Q: What does HSE06 (relaxed in HSE06) give for interstitial molecular O₂ in amorphous indium gallium oxide (In:Ga = 1:5) (site bordering a void, geometry at charge 0: spin-triplet O₂, both O atoms without metal bonds) (remark: a learned potential made the glass; not checked against measurements, and a related check on crystals missed; one site in one model; includes a lasting rearrangement of the glass)?
A: The effective correlation energy U is 0.38 eV.

Q: What does ωB97M-V/SMD//B3LYP-D4 give for the third intermediate in the aqueous cleavage of the Ge-O bond of Ge(OH)2F-OSiH3 (a cluster model of SiGe's oxide) by HF with H3O⁺ (3 further explicit waters, etchant at 1 mol/L, its parts already together, associative path; at this point: adduct)?
A: The Ge-O Wiberg bond order (bond to the leaving group) is 0.67, the intrinsic atomic orbital charge on the central Ge is 1.80 e and the intrinsic atomic orbital charge on the leaving O is -0.99 e.